Q: What does G₀W₀@r2SCAN + r2SCAN+rVV10 relaxation energies give for interstitial Si in As2Se3 (C2/m) (remark: a lower state may be missing; a charge may not be stable; not converged with the cell's size; not checked against measurements)?
A: The (+2/+1) CTL above the VBM is 0.88 eV.

Task: estimate the r2SCAN+rVV10 result for CO_Se defect in free-standing single-layer 2H-WSe2 (remark: such values missed their lab check).
Answer: (−1/−2) CTL above the VBM 2.20 eV, (−1/−2) CTL below the CBM -0.49 eV and Fermi-level position of the -1/-2 charge-state transition, with the vacuum level as zero -3.15 eV

Q: What does r2SCAN+rVV10 with HSE06 band edges give for Hf on Ge's site in α-GeSe (Pnma) (remark: spin-orbit coupling matters here, and is left out; less sure for a partly filled d or f shell)?
A: The (+2/+1) CTL above the VBM is 0.77 eV and the (+2/+1) CTL below the CBM is 0.58 eV.

Task: estimate the r²SCAN result for interstitial Li (Li_i) in low quartz (silicon(IV) oxide) (μ_tot(q = 0) = 1 μB, μ_tot(q = -1) = 0 μB) (remark: one charge is never the lowest (negative U); this method missed its lab check).
Answer: (0/−1) CTL above the VBM 5.26 eV and (0/−1) CTL below the CBM 1.35 eV